r²SCAN gives tetragonal Br5K2Pt in P4/m an E_f of -1.2 eV/atom.

r²SCAN predicts that rhombohedral Pa2Ru3Si in R-3m has an E_f of -0.7 eV/atom.

r²SCAN predicts that orthorhombic NiScSi2 in Immm has an E_f of -0.7 eV/atom.

r²SCAN+rVV10 predicts that trigonal AsGeH in P3m1 has an E_f of 0.1 eV/atom.